DFT results

trigonal BaSi2 was studied in r2SCAN+D3(BJ), where its density of states N(E) averaged over approximately EF ± 0.2 eV equals 0.304 states/eV per atom and its average vF equals 5.904 10⁵ m/s.
PtTe2 [No. 164] (strained +1.5% in shear between [1-100] and [11-20]) was studied in vdW-DF3-opt2, where its density of states N(E) averaged over approximately EF ± 0.2 eV equals 0.426 states/eV per atom, its average vF equals 5.557 10⁵ m/s, its elastic strain energy equals 0.912 meV atom⁻¹ and its τ equals 0.769 GPa.
Within TPSS, ordered Ba0.75Ca0.25 [No. 123] (remark: doubtful: the average over energy may be far from the value at the Fermi level itself, and can even change the other way) is found to have a density of states N(E) averaged over approximately EF ± 0.2 eV of 1.501 states/eV per atom.
WRu2Ir [No. 40] was studied in WC, where its density of states N(E) averaged over approximately EF ± 0.2 eV equals 0.660 states/eV per atom.
HfPdAgAl [No. 216] (constrained to the HfPdAgIn lattice) was studied in DFT-r2SCAN, where its density of states N(E) averaged over approximately EF ± 0.2 eV equals 0.393 states/eV per atom, its average vF equals 5.442 10⁵ m/s, its Drude ħω_p (rms average over x, y and z) equals 4.225 eV and its orientation-averaged ρλ product equals 16.13 10⁻¹⁶ Ω m².
Within OFR2, AgNi2VS4 [No. 111] (uniaxial [110] strain of -1.2%) is found to have a density of states N(E) averaged over approximately EF ± 0.2 eV of 0.640 states/eV per atom, a spin polarisation of the electronic states near the Fermi level of -78.66 % and a max. atomic spin moment ms of 0.635 Bohr magnetons.
Within PBEsol+SOC, VRuGe [No. 187] is found to have a density of states N(E) averaged over approximately EF ± 0.2 eV of 0.746 states/eV per atom and an average vF of 3.940 10⁵ m/s.
Within DFT-PBEsol, Zr2Nb2Pd [I4/mmm] is found to have a density of states N(E) averaged over approximately EF ± 0.2 eV of 0.909 states/eV per atom, a G_Hill of 46.38 GPa, a Hill-averaged Young's modulus of 126.2 GPa, a C11 of 221.1 GPa, a C12 of 122.6 GPa and a C13 of 113.2 GPa.
LaScZn2 [No. 123] was studied in DFT-r2SCAN, where its density of states N(E) averaged over approximately EF ± 0.2 eV equals 0.964 states/eV per atom, its average vF equals 2.906 10⁵ m/s, its Drude ħω_p (rms average over x, y and z) equals 3.967 eV, its in-plane Drude plasma frequency equals 4.350 eV, its c-axis Drude plasma frequency equals 3.061 eV and its orientation-averaged ρλ product equals 12.34 10⁻¹⁶ Ω m².
Within SOGGA11, Ba2SrRuO6 [No. 87] (-1.5% (001) biaxial strain, out-of-plane dimension fixed) (remark: not the ground state) is found to have a density of states N(E) averaged over approximately EF ± 0.2 eV of 0.569 states/eV per atom, a spin polarisation of the electronic states near the Fermi level of 94.97 %, a max. atomic spin moment ms of 1.247 Bohr magnetons, an elastic strain energy of 4.936 meV atom⁻¹ and an average in-plane stress (tensile positive) of -2.619 GPa.
HfZrSnTe6 [No. 156] was studied in DFT-HSE06, where its density of states N(E) averaged over approximately EF ± 0.2 eV equals 0.129 states/eV per atom.
Nb3MoRu2 [No. 65] (ε_biax = +1.5% in the (001) plane) was studied in DFT-r2SCAN, where its density of states N(E) averaged over approximately EF ± 0.2 eV equals 0.686 states/eV per atom, its elastic strain energy equals 9.065 meV atom⁻¹ and its average in-plane stress (tensile positive) equals 6.037 GPa.
Within r2SCAN+SOC, ScZr4TaSi4 [No. 83] is found to have a density of states N(E) averaged over approximately EF ± 0.2 eV of 0.733 states/eV per atom.
Within PBEsol+U, Hf2Ti2O [No. 123] (uniaxial [110] strain of +2%) is found to have a density of states N(E) averaged over approximately EF ± 0.2 eV of 0.714 states/eV per atom, an elastic strain energy of 4.128 meV atom⁻¹ and a longitudinal stress in uniaxial tension (+) or compression (−) of 4.164 GPa.
Within DFT-HSE06, Ti3Sn [No. 221] (ε_biax = -1.6% in the (001) plane) is found to have a density of states N(E) averaged over approximately EF ± 0.2 eV of 0.766 states/eV per atom, an average vF of 2.627 10⁵ m/s, an elastic strain energy of 2.437 meV atom⁻¹ and an average in-plane stress (tensile positive) of -1.810 GPa.
Within MS0, Ta2WNi [No. 123] is found to have a density of states N(E) averaged over approximately EF ± 0.2 eV of 0.874 states/eV per atom and an average vF of 3.393 10⁵ m/s.
Within DFT-PBEsol, TiNi3Al2 [No. 123] is found to have a density of states N(E) averaged over approximately EF ± 0.2 eV of 0.822 states/eV per atom.
Within r2SCAN+D3(BJ)-ATM, Y2SiSe [No. 166] is found to have a density of states N(E) averaged over approximately EF ± 0.2 eV of 0.178 states/eV per atom and an average vF of 5.074 10⁵ m/s.
CoSn [No. 11] was studied in DFT-PBEsol (remark: doubtful: it relaxed to a cell whose proportions differ from the given one's by over 8%), where its density of states N(E) averaged over approximately EF ± 0.2 eV equals 1.014 states/eV per atom and its average vF equals 2.495 10⁵ m/s.
Ti2ZnN [No. 194] was studied in DFT-PBEsol, where its density of states N(E) averaged over approximately EF ± 0.2 eV equals 0.532 states/eV per atom.
Zr2AgAl [No. 25] was studied in DFT-HSE06, where its density of states N(E) averaged over approximately EF ± 0.2 eV equals 0.503 states/eV per atom and its average vF equals 4.481 10⁵ m/s.
PtCo4Pd [No. 10] was studied in DFT-HSE06, where its density of states N(E) averaged over approximately EF ± 0.2 eV equals 0.331 states/eV per atom, its spin polarisation of the electronic states near the Fermi level equals -19.83 % and its max. atomic spin moment ms equals 2.330 Bohr magnetons.
Within DFT-r2SCAN, B2 LiPd is found to have a density of states N(E) averaged over approximately EF ± 0.2 eV of 0.303 states/eV per atom and an average vF of 8.408 10⁵ m/s.
Within DFT-r2SCAN, MgAgInSn [No. 156] (constrained to the MgPdInSn lattice) is found to have a density of states N(E) averaged over approximately EF ± 0.2 eV of 0.269 states/eV per atom, an average vF of 9.274 10⁵ m/s, a Drude ħω_p (rms average over x, y and z) of 5.566 eV, an in-plane Drude plasma frequency of 5.700 eV, a c-axis Drude plasma frequency of 5.290 eV and an orientation-averaged ρλ product of 16.89 10⁻¹⁶ Ω m².
Y2Cu3Al [No. 8] was studied in DFT-HSE06, where its density of states N(E) averaged over approximately EF ± 0.2 eV equals 0.513 states/eV per atom.
Within DFT-r2SCAN, Mg3Rh2Ni [Cmmm] is found to have a density of states N(E) averaged over approximately EF ± 0.2 eV of 0.446 states/eV per atom, a Drude ħω_p (rms average over x, y and z) of 5.674 eV and an orientation-averaged ρλ product of 10.13 10⁻¹⁶ Ω m².
Tl4SbPBi2 [No. 82] was studied in r2SCAN+SOC, where its density of states N(E) averaged over approximately EF ± 0.2 eV equals 0.141 states/eV per atom.
MgTiGa2 [P4/mmm] (+0.8% uniaxial strain along [001]) was studied in MS2, where its density of states N(E) averaged over approximately EF ± 0.2 eV equals 0.361 states/eV per atom, its average vF equals 5.511 10⁵ m/s, its elastic strain energy equals 0.363 meV atom⁻¹ and its longitudinal stress in uniaxial tension (+) or compression (−) equals 1.159 GPa.
Within DFT (LDA), LaCo3Pd2 [No. 65] (uniaxial [010] strain of -3%) is found to have a density of states N(E) averaged over approximately EF ± 0.2 eV of 1.204 states/eV per atom, a spin polarisation of the electronic states near the Fermi level of -69.25 % and a max. atomic spin moment ms of 1.512 Bohr magnetons.
Within DFT (LDA), In4AsP3 [Pm-3m] is found to have a density of states N(E) averaged over approximately EF ± 0.2 eV of 0.592 states/eV per atom.
Within DFT-PBEsol, CaRuNiSi2 [I-4m2] (on the lattice of CaRuPtSi2) is found to have a density of states N(E) averaged over approximately EF ± 0.2 eV of 0.485 states/eV per atom, a Drude ħω_p (rms average over x, y and z) of 4.146 eV, an in-plane Drude plasma frequency of 3.970 eV, a c-axis Drude plasma frequency of 4.475 eV, an orientation-averaged ρλ product of 14.88 10⁻¹⁶ Ω m² and a basal-plane ρλ of 15.45 10⁻¹⁶ Ω m².
RuO2 [P42/mnm] (+3% biaxial strain in the (110) plane) was studied in DFT-r2SCAN, where its density of states N(E) averaged over approximately EF ± 0.2 eV equals 0.529 states/eV per atom, its elastic strain energy equals 37.50 meV atom⁻¹ and its average in-plane stress (tensile positive) equals 18.12 GPa.